{"formula": "wurtzite AlN", "sg": "P63mc", "case": "Os on Al's site, charge +2, spin 1/2, about Cs symmetry, nucleus: Al with 4 N at 1.86 to 1.95 Å, 3.24 Å from the atom with the most spin, mean of 2 alike", "xc": "PBEsol on HSE06 geometries", "²⁷Al CQ [MHz]": 6.79, "N↑ − N↓ in the atom's Voronoi cell [electrons]": 0.005}